Simulation summary

Sr2TaO4 (strontium tantalum oxide) (I4/mmm), uniaxially strained by +3% along [100] by r2SCAN meta-GGA → electronic DOS in a window of about ±0.2 eV centered on the Fermi energy 0.349 states/eV per atom, strain energy Es 9.891 meV/atom, tension-positive uniaxial stress 7.075 GPa
Br4 I2 Sn3 (P-3m1), +2% biaxial strain in (0001), no Poisson relaxation by DFT-LDA → harmonic mean of the directional hole effective masses 1.151 mₑ
Rh3Ni4 intermetallic (C2/m) by GGA-PBEsol → ΔHf 0.0 eV atom⁻¹
Ti3Cu2Al4 (C2/m) by GGA-PBEsol → electronic DOS in a window of about ±0.2 eV centered on the Fermi energy 0.625 states/eV per atom